DFT results

With r²SCAN, we obtain for an O atom (bonded to 2 In and 2 Zn; 3.78 Å from the defect) at interstitial H (charge +1; as a hydroxyl; nearest metals Ga at 2.4 Å, Zn at 2.4 Å, In at 3.1 Å, Ga at 3.3 Å and Ga at 3.3 Å) in InGaZnO₄ (amorphous, low density, 5.24 g/cm³) (remark: such values missed their lab check; a learned potential made the glass) an oxygen-17 quadrupolar coupling C_Q of 2.48 MHz and an electric-field-gradient (EFG) asymmetry η of 0.55.
Calculations on a surface W atom (bonded to 10 W, and to C and O of the adsorbate; 0.1 Å above the adsorbate-free surface's top heavy atom; one of 2 alike) beside the adsorbed product of the step CoCp(CO)2 → Co(C5H5)(CO)* + CO* on clean W(110) (0.88 nm⁻² coverage) with r2SCAN+rVV10 (remark: the product may have lower forms) yield a length of the shortest tungsten–tungsten bond of 2.69 angstrom, a W-W bond length (max) of 3.17 angstrom, a distance from surface W to the bonded C atom of the adsorbate of 2.21 angstrom and a distance from surface W to the bonded O atom of the adsorbate of 2.23 angstrom.
Calculations on the aqueous cleavage of the Si-O bond of SiF3-OAs(OH)2 (a cluster model of arsenic-doped oxide) by water (associative route in pure H₂O, 3 explicit waters in addition to the reactants) with ωB97M-V/SMD//B3LYP-D4 (remark: this method missed its lab check) yield a gas-phase electronic contribution to ΔG‡ at 25 °C of -44.6 kJ mol⁻¹, a continuum solvation contribution to ΔG‡ at 25 °C of 13.2 kJ mol⁻¹, a zero-point correction to the Gibbs free energy barrier at 25 °C of 9.8 kJ mol⁻¹, a thermal enthalpy contribution to ΔG‡ at 25 °C of -2.6 kJ mol⁻¹ and a −TΔS‡ at 25 °C of 50.2 kJ mol⁻¹.
Calculations on antipolar orthorhombic Pbca HfO₂ with an antimony cation fraction of 18.8% and a compensating oxygen-vacancy concentration of 4.69% of O sites (zero external stress, random alloy modelled by one Hf₂₆Sb₆O₆₁ SQS) with DFT-LDA (remark: not checked against measurements; a more distorted form of the stress-free antipolar phase is lower) yield an energy above the polar orthorhombic phase (Pca2_1) of 7.6 meV per formula unit.